TiSi2 (Fddd), added Cl atom, having taken the site of one Si, which it pushed off, with a the shortest axis and c the longest | PBEsol (remark: not checked against measurements; a lower pair with a displaced host atom isn't counted; may not be converged with the cell's size) | formation energy relative to that of Cl's most stable site (extreme Ti-rich limit, where a native defect costs no energy) 3.43 eV | formation energy relative to that of Cl's most stable site (extreme Si-rich limit, where a native defect costs no energy) 1.77 eV | formation energy relative to that of Cl's most stable site (chemical potentials midway between their two extremes) 2.55 eV